{"formula": "NaLiCa2H2Si2O8", "sg": "P1, triclinic", "xc": "GGA-PBEsol", "average distance from Li to its 6 nearest neighbors [Å]": 2.291}